DFT results

derived from HSE06, and from the study of doping limits (r2SCAN, against HSE06's band edges) predicts that chalcopyrite MgGeAs2 has a span between the two doping limits of 1.26 eV.
r2SCAN meta-GGA gives LiBiS2 (R-3m, rhombohedral) (spin-unpolarized) a density of 5.40 g/cm³ and a cohesive energy of 3.29 eV/atom.
r2SCAN+U+rVV10 predicts that Li4Ni3Sn(PO4)4 (Pm, monoclinic) has a shear modulus of 43 GPa and a Young's modulus of 111 GPa.
r2SCAN meta-GGA gives YZr2S3 (Immm) a net magnetic moment of 0.00 μB/atom.